- BeZnO₂ (P3m1, No. 156), neutral V(O) center (next to 1 Be), 36-atom supercell, elemental reference states: MACE-MPA-0 (machine-learned potential) formation energy E_f 3.70 eV